With DFT (LDA), we obtain for monoclinic NiPtSi₂ (space group P2₁/m, monoclinic) a density of electronic states g(E) within roughly 0.4 eV on either side of the Fermi level of 0.301 states/eV per atom.
With DFT (LDA), we obtain for P(Te) (next to 6 Te) in tetragonal PbTe₃ (space group P4/nmm, tetragonal) (1 in 24) (remark: doubtful) a density of electronic states g(E) within roughly 0.4 eV on either side of the Fermi level of 0.429 states/eV per atom.
With r2SCAN+rVV10, we obtain for orthorhombic Co₂Fe₃Ge₃Ni (space group Amm2, orthorhombic) a density of electronic states g(E) within roughly 0.4 eV on either side of the Fermi level of 0.659 states/eV per atom, a spin polarization near the Fermi level of -54.00 % and a highest spin magnetic moment among all atomic sites of 2.746 μ_B.
Calculations on Ga(Zn) in tetragonal CFeLa₂Zn (space group P4/mmm, tetragonal) (25% Ga) with DFT-r2SCAN yield a density of electronic states g(E) within roughly 0.4 eV on either side of the Fermi level of 0.709 states/eV per atom, a spin polarization near the Fermi level of -12.64 %, a total spin magnetic moment of the cell of 4.249 μ_B and a highest spin magnetic moment among all atomic sites of 1.692 μ_B.
Calculations on rhombohedral ScTi₅Zn₇ (space group R3m, rhombohedral) with DFT-PBEsol yield a density of electronic states g(E) within roughly 0.4 eV on either side of the Fermi level of 0.945 states/eV per atom, a spin polarization near the Fermi level of -6.08 %, a highest spin magnetic moment among all atomic sites of 1.069 μ_B and a mixing enthalpy with respect to R3̄m Sc₆Zn₇ and R3̄m Ti₆Zn₇ of 19.39 meV per atom.
With DFT-PBEsol, we obtain for tetragonal AsGaNi₅ (space group P4/mmm, tetragonal) a density of electronic states g(E) within roughly 0.4 eV on either side of the Fermi level of 0.446 states/eV per atom.
With HSE12s, we obtain for Ge substituting for Mg in AlB2-type MgB2 (space group P6/mmm) (1 in 8) a density of electronic states g(E) within roughly 0.4 eV on either side of the Fermi level of 0.172 states/eV per atom.
Calculations on TiIr2Ga (space group I4/mmm) with WC yield a density of electronic states g(E) within roughly 0.4 eV on either side of the Fermi level of 0.280 states/eV per atom.